According to optB88-vdW on rev-vdW-DF2 geometries, an ordered monolayer of the carboxylic acid C3H6O2 (R-COOH → RCOO* + ½ H2, R = ethyl) on bare (100)-oriented copper surface (Γ = 3.94 molecules nm⁻², 1/cell) (remark: this kind of calculation missed its lab check; such changes were mostly too negative; noisy by about 0.05 eV) has a WF shift vs. uncoated substrate of -1.04 eV.